hybrid DFT (HSE06) run on monoclinic MgSc2Te4 [C2/m] finished: net moment = 0.00 μB per atom
r²SCAN, against HSE06's band edges run on tetragonal MgHgZn2S4 [I-42m], sodium interstitial (Na_i) finished: defect's donor level, below the conduction-band bottom = 0.35 eV, defect's deepest level, from the nearer band edge = 0.35 eV
DFT (r2SCAN) run on (012) triclinic Ti7GeO16 surface [P1] finished: surface energy = 1.01 J/m²
DFT (r2SCAN) run on (101) tetragonal Nb5ZnSb2 surface [I4/mcm] finished: work function = 3.90 eV